Computed values

Formula, Space group, Case, Theory, Remark, Result
orthorhombic GeAsSe, Pnna, point defect Siᵢ, r2SCAN+rVV10, the spin is unsure; a lower state may be missing; the guest may have taken a host atom's site, unpaired electrons (charge 0) 0.0
Si₄O₅N₂ on (001) silicon, -, Si atom (bonded to 2 O at 1.60 to 1.61 Å and 2 N at 1.73 to 1.86 Å; 2.2 Å from the defect's centre; 2.0 Å into the amorphous Si4O5N2 from the interface) at interstitial H (charge +1; at the interface) in a stack, r2SCAN ΔSCF on HSE06 geometries, atoms' shifts narrowly missed their lab check; one small model of the interface; the frozen core made Si's shifts 12% too large in test molecules; includes this model's interface dipole, core-level Si 2p binding-energy shift (relative to the mean line inside the Si without the defect) 4.48 eV